Calculated properties

With harmonic transition-state theory on optB88-vdW//rev-vdW-DF2, we obtain for the reaction SiH2Cl2* → SiHCl2* + H* on Si-terminated NiSi2(111) precovered with 15.6 Si per nm² (1.15 nm² cell) (remark: the same calculation in rev-vdW-DF2 missed its lab check on clean surfaces' barriers) a lg(k_fwd/s⁻¹) at 200 °C of 4.7, a lg(k_fwd/s⁻¹) at 300 °C of 6.1, a lg(k_fwd/s⁻¹) at 400 °C of 7.0 and a log10 of the reaction probability per incident gas molecule at 300 °C of -6.5.
Calculations on the reaction Cu(Me-amd)* + H* → Cu* + HMe-amd* on Al/Cu-terminated θ-CuAl2(101) (HMe-amd: N,N'-dimethylacetamidine, Me-amd: N,N'-dimethylacetamidinate) with harmonic transition-state theory on rev-vdW-DF2 (remark: this method missed its lab check on barriers) yield a log10 of the forward rate constant in s⁻¹ at 200 °C, per site at unit coverages of -0.6, a log10 of the forward rate constant in s⁻¹ at 300 °C, per site at unit coverages of 1.8, a log10 of the forward rate constant in s⁻¹ at 400 °C, per site at unit coverages of 3.5 and a log10 of the site-normalized backward rate constant in s⁻¹ at unit coverages, 300 °C of 7.2.
Calculations on H loss from CH₃CH₂CHC* to give CH₃CHCHC* and H* on the Si-terminated (210) facet of HfSi (axis convention b < c < a) with harmonic transition-state theory on rev-vdW-DF2 (remark: this method missed its lab check on barriers) yield a lg(k_fwd/s⁻¹) at 200 °C of 8.5, a lg(k_fwd/s⁻¹) at 300 °C of 9.2, a lg(k_fwd/s⁻¹) at 400 °C of 9.8 and a log10 of the site-normalized backward rate constant in s⁻¹ at unit coverages, 300 °C of 8.5.
With harmonic transition-state theory on r²SCAN+rVV10//rev-vdW-DF2, we obtain for H₂O* → OH* + H* on EtCp-precovered Ru(10-15) (1.8 EtCp/nm²) (1.69 nm² surface supercell) (remark: the same calculation in rev-vdW-DF2 missed its lab check on clean surfaces' barriers) a lg(k_fwd/s⁻¹) at 200 °C of 7.4, a lg(k_fwd/s⁻¹) at 300 °C of 8.3, a lg(k_fwd/s⁻¹) at 400 °C of 9.0 and a log10 of the site-normalized backward rate constant in s⁻¹ at unit coverages, 300 °C of -0.8.
With harmonic transition-state theory on optB88-vdW//rev-vdW-DF2, we obtain for the reaction Al(CH3)2Cl* → Al(CH3)Cl* + CH3* on Al-terminated RuAl(100) precovered with 1.9 PF3 per nm² (1.07 nm² cell) (remark: the same calculation in rev-vdW-DF2 missed its lab check on clean surfaces' barriers; an adsorbed state may be short-lived; the surface itself rearranges; may be too fast, as any rise to the separated fragments isn't counted) a lg(k_fwd/s⁻¹) at 200 °C of 6.4, a lg(k_fwd/s⁻¹) at 300 °C of 7.7 and a lg(k_fwd/s⁻¹) at 400 °C of 8.6.
With harmonic transition-state theory on r²SCAN+rVV10//rev-vdW-DF2, we obtain for the elementary step Cu(CH₃CH(CH₃)NC(CH₂)NCH(CH₃)CH₃)* -> Cu* + CH₃CH(CH₃)NC(CH₂)NCH(CH₃)CH₃* over Al/Cu-terminated η2-CuAl(001), axis setting b < c < a (remark: the same calculation in rev-vdW-DF2 missed its lab check on barriers) a lg(k_fwd/s⁻¹) at 200 °C of 1.9, a lg(k_fwd/s⁻¹) at 300 °C of 3.9, a lg(k_fwd/s⁻¹) at 400 °C of 5.3 and a log10 of the site-normalized backward rate constant in s⁻¹ at unit coverages, 300 °C of 5.2.
Calculations on Si₂Cl₆* → 2 SiCl₃* on mixed Ni/Si-terminated NiSi(111) with 2.6 PF₃/nm² preadsorbed (1.16 nm² surface supercell) with harmonic transition-state theory on RPBE//rev-vdW-DF2 (remark: only an estimate, as no saddle converged; may be too fast, as any rise to the separated fragments isn't counted; further bonds break past the saddle; the reactant is unbound in this method, so this means little) yield a lg(k_fwd/s⁻¹) at 200 °C of -21.4, a lg(k_fwd/s⁻¹) at 300 °C of -15.7 and a lg(k_fwd/s⁻¹) at 400 °C of -11.6.
Calculations on O₂* → 2 O* on Cp-precovered Ir(211) (1.6 Cp/nm²) (1.82 nm² surface supercell) with harmonic transition-state theory on optB88-vdW//rev-vdW-DF2 (remark: the same calculation in rev-vdW-DF2 missed its lab check on clean surfaces' barriers) yield a lg(k_fwd/s⁻¹) at 200 °C of 12.9, a lg(k_fwd/s⁻¹) at 300 °C of 12.9, a lg(k_fwd/s⁻¹) at 400 °C of 12.9 and a log10 of the site-normalized backward rate constant in s⁻¹ at unit coverages, 300 °C of -9.8.
With harmonic transition-state theory on RPBE//rev-vdW-DF2, we obtain for CH₂OH(ads) → HCHO(ads) + H(ads) on the Rh(100) surface a lg(k_fwd/s⁻¹) at 200 °C of 7.9, a lg(k_fwd/s⁻¹) at 300 °C of 8.8, a lg(k_fwd/s⁻¹) at 400 °C of 9.4 and a log10 of the site-normalized backward rate constant in s⁻¹ at unit coverages, 300 °C of 5.3.
Calculations on the reaction Al(C2H5)3* → Al(C2H5)2* + C2H5* on Al/Ni-terminated NiAl(110) precovered with 3.0 (EtCp) per nm² (1.64 nm² surface supercell) with harmonic transition-state theory on r²SCAN+rVV10//rev-vdW-DF2 (remark: the same calculation in rev-vdW-DF2 missed its lab check on clean surfaces' barriers; it may split as it lands; may be too fast, as any rise to the separated fragments isn't counted) yield a lg(k_fwd/s⁻¹) at 200 °C of -7.5, a lg(k_fwd/s⁻¹) at 300 °C of -4.4 and a lg(k_fwd/s⁻¹) at 400 °C of -2.1.
Calculations on the reaction SiI3N(C(CH3)(NCH(CH3)2))(CH(CH3)2)* → iPr-amd* + SiI3* on Co/Si-terminated CoSi2(110) (iPr-amd: N,N'-diisopropylacetamidinate) with harmonic transition-state theory on RPBE//rev-vdW-DF2 (remark: a lower, chelated state may have been missed; the reactant is unbound in this method, so this means little) yield a lg(k_fwd/s⁻¹) at 200 °C of -2.1, a lg(k_fwd/s⁻¹) at 300 °C of 0.5 and a lg(k_fwd/s⁻¹) at 400 °C of 2.3.
Calculations on the elementary step SiH₃Cl* → SiH₂Cl* + H* on CoSi(100) (Co/Si termination, Si precoverage 13.7 nm⁻²) (1.17 nm² surface supercell) with harmonic transition-state theory on r²SCAN+rVV10//rev-vdW-DF2 (remark: the same calculation in rev-vdW-DF2 missed its lab check on clean surfaces' barriers; the slab's lower magnetic state isn't used) yield a lg(k_fwd/s⁻¹) at 200 °C of 6.6, a lg(k_fwd/s⁻¹) at 300 °C of 7.4, a lg(k_fwd/s⁻¹) at 400 °C of 7.9, a log10 of the site-normalized backward rate constant in s⁻¹ at unit coverages, 300 °C of -0.6 and a log10 of the reaction probability per incident gas molecule at 300 °C of -4.8.
With harmonic transition-state theory on optB88-vdW//rev-vdW-DF2, we obtain for SiH(CH₃)₃* dissociation into SiH(CH₃)₂* and CH₃* on O-precovered Mo(110) (10.7 O/nm²) (1.12 nm² surface supercell) (remark: the same calculation in rev-vdW-DF2 missed its lab check on clean surfaces' barriers; the layer has a lower arrangement that the search missed; a lower path, on which other bonds change too, may exist; may be too fast, as any rise to the separated fragments isn't counted; further bonds break past the saddle) a lg(k_fwd/s⁻¹) at 200 °C of -8.6, a lg(k_fwd/s⁻¹) at 300 °C of -5.1, a lg(k_fwd/s⁻¹) at 400 °C of -2.6 and a log10(reaction probability per collision from the gas) at 300 °C, site blocking by the layer ignored of -10.6.
Calculations on the reaction Hf(NH)I* + H* → Hf(NH)* + HI* on Hf/N-terminated HfN(100) with harmonic transition-state theory on RPBE//rev-vdW-DF2 (remark: freeing the products takes more than this barrier; probably too high; only an estimate, as no saddle converged; a reactant or product has no intact minimum) yield a log10 of the forward rate constant in s⁻¹ at 200 °C, per site at unit coverages of -19.5, a log10 of the forward rate constant in s⁻¹ at 300 °C, per site at unit coverages of -13.5 and a log10 of the forward rate constant in s⁻¹ at 400 °C, per site at unit coverages of -9.3.
With harmonic transition-state theory on RPBE//rev-vdW-DF2, we obtain for the reaction Ti(CH3CH(CH3)O)4* → Ti(CH3CH(CH2)O)(CH3CH(CH3)O)3* + H* on Si/Ti-terminated C54-TiSi2(131) (axes a < b < c) a lg(k_fwd/s⁻¹) at 200 °C of -5.5, a lg(k_fwd/s⁻¹) at 300 °C of -2.4, a lg(k_fwd/s⁻¹) at 400 °C of -0.2, a log10 of the site-normalized backward rate constant in s⁻¹ at unit coverages, 300 °C of 3.3 and a log10 of the reaction probability per incident gas molecule at 300 °C of -15.2.
Calculations on the reaction AlH3(N(CH3)3)* → AlH3* + N(CH3)3* on Al-terminated γ-TiAl(110) precovered with 17.5 Al per nm² (1.37 nm² cell) with harmonic transition-state theory on optB88-vdW//rev-vdW-DF2 (remark: the same calculation in rev-vdW-DF2 missed its lab check on clean surfaces' barriers; may be too fast, as any rise to the separated fragments isn't counted) yield a lg(k_fwd/s⁻¹) at 200 °C of 4.7, a lg(k_fwd/s⁻¹) at 300 °C of 6.2, a lg(k_fwd/s⁻¹) at 400 °C of 7.3 and a log10 of the reaction probability per incident gas molecule at 300 °C of -0.6.
Calculations on the reaction Ti(CH3)Cl3* + H* → TiCl3* + CH4* on Al-terminated Al3Ti(110) with harmonic transition-state theory on rev-vdW-DF2 (remark: this method missed its lab check on barriers; the barrier may be far too high, as the path may not begin at the reactant's lowest pose) yield a log10 of the forward rate constant in s⁻¹ at 200 °C, per site at unit coverages of 3.3, a log10 of the forward rate constant in s⁻¹ at 300 °C, per site at unit coverages of 5.1, a log10 of the forward rate constant in s⁻¹ at 400 °C, per site at unit coverages of 6.4 and a log10 of the site-normalized backward rate constant in s⁻¹ at unit coverages, 300 °C of 1.2.
With harmonic transition-state theory on r²SCAN+rVV10//rev-vdW-DF2, we obtain for CH₃C(C)NH₂(ads) → CH₃C(C)NH(ads) + H(ads) on the Pt(111) surface (remark: the same calculation in rev-vdW-DF2 missed its lab check on barriers) a lg(k_fwd/s⁻¹) at 200 °C of 3.4, a lg(k_fwd/s⁻¹) at 300 °C of 5.2, a lg(k_fwd/s⁻¹) at 400 °C of 6.4 and a log10 of the site-normalized backward rate constant in s⁻¹ at unit coverages, 300 °C of 8.4.
Calculations on the reaction Si2H6* → 2 SiH3* on Si-terminated IrSi(011) (axes b < a < c) precovered with 7.6 Si per nm² (1.57 nm² cell) with harmonic transition-state theory on r²SCAN+rVV10//rev-vdW-DF2 (remark: the same calculation in rev-vdW-DF2 missed its lab check on clean surfaces' barriers) yield a lg(k_fwd/s⁻¹) at 200 °C of 4.7, a lg(k_fwd/s⁻¹) at 300 °C of 5.9, a lg(k_fwd/s⁻¹) at 400 °C of 6.7, a log10 of the site-normalized backward rate constant in s⁻¹ at unit coverages, 300 °C of -5.0 and a log10 of the reaction probability per incident gas molecule at 300 °C of -5.8.
With harmonic transition-state theory on rev-vdW-DF2, we obtain for NbBr₅(ads) → NbBr₄(ads) + Br(ads) on NbSi₂(10-12) (Si termination, H precoverage 9.8 nm⁻²) (1.53 nm² surface supercell) (remark: this method missed its lab check on clean surfaces' barriers; the surface itself rearranges; the layer rearranges into a higher form than its reference, and a lower one may exist; it may split as it lands; may be too fast, as any rise to the separated fragments isn't counted) a lg(k_fwd/s⁻¹) at 200 °C of 11.5, a lg(k_fwd/s⁻¹) at 300 °C of 11.7 and a lg(k_fwd/s⁻¹) at 400 °C of 11.9.
Calculations on Ni(CH₂CHCH₂)_ads + H_ads -> Ni_ads + CH₃CHCH₂_ads on Ni₂Al₃(10-11) (Al-terminated) with harmonic transition-state theory on RPBE//rev-vdW-DF2 (remark: the surface itself rearranges; the saddle is only one stage's, and another may be higher; DFT didn't follow the whole path) yield a log10 of the forward rate constant in s⁻¹ at 200 °C, per site at unit coverages of -3.7, a log10 of the forward rate constant in s⁻¹ at 300 °C, per site at unit coverages of -0.9 and a log10 of the forward rate constant in s⁻¹ at 400 °C, per site at unit coverages of 1.0.
Calculations on the reaction SiH3N(CH3)2* → N(CH3)2* + SiH3* on Si-terminated tetragonal MoSi2(112) precovered with 4.0 N(CH3)2 per nm² (1.24 nm² surface supercell) with harmonic transition-state theory on optB88-vdW//rev-vdW-DF2 (remark: the same calculation in rev-vdW-DF2 missed its lab check on clean surfaces' barriers; the surface itself rearranges; DFT didn't follow the whole path; may be too fast, as any rise to the separated fragments isn't counted) yield a lg(k_fwd/s⁻¹) at 200 °C of -9.5, a lg(k_fwd/s⁻¹) at 300 °C of -6.1, a lg(k_fwd/s⁻¹) at 400 °C of -3.8 and a log10(reaction probability per collision from the gas) at 300 °C, site blocking by the layer ignored of -18.3.
With harmonic transition-state theory on r²SCAN+rVV10//rev-vdW-DF2, we obtain for the reaction TaI5* → TaI4* + I* on Si-terminated TaSi2(10-12) precovered with 7.9 Cl per nm² (1.53 nm² cell) (remark: the same calculation in rev-vdW-DF2 missed its lab check on clean surfaces' barriers; the surface itself rearranges; the layer rearranges into a lower form than its reference; an adsorbed state may be short-lived; counts from the reactant's rearranged layer; the top may be too high, as its layer is in a higher form than the reactant's; may include a further rebuilding of the surface; only an estimate, as no saddle converged; may be too fast, as any rise to the separated fragments isn't counted) a lg(k_fwd/s⁻¹) at 200 °C of 2.7, a lg(k_fwd/s⁻¹) at 300 °C of 4.4 and a lg(k_fwd/s⁻¹) at 400 °C of 5.6.
With harmonic transition-state theory on RPBE//rev-vdW-DF2, we obtain for the reaction Al(N(CH3)2)2(Cp)* → Al(N(CH3)2)(Cp)* + N(CH3)2* on Al-terminated D023-ZrAl3(110) a lg(k_fwd/s⁻¹) at 200 °C of 9.8, a lg(k_fwd/s⁻¹) at 300 °C of 10.5, a lg(k_fwd/s⁻¹) at 400 °C of 10.9, a log10 of the site-normalized backward rate constant in s⁻¹ at unit coverages, 300 °C of 1.6 and a log10 of the reaction probability per incident gas molecule at 300 °C of -1.6.
With harmonic transition-state theory on r²SCAN+rVV10//rev-vdW-DF2, we obtain for CH₂NH₂* → CH₂* + NH₂* on the Sc/Si-terminated ScSi(010) surface (lattice parameters c < a < b) (remark: the same calculation in rev-vdW-DF2 missed its lab check on barriers) a lg(k_fwd/s⁻¹) at 200 °C of 1.5, a lg(k_fwd/s⁻¹) at 300 °C of 3.7, a lg(k_fwd/s⁻¹) at 400 °C of 5.2 and a log10 of the site-normalized backward rate constant in s⁻¹ at unit coverages, 300 °C of -3.1.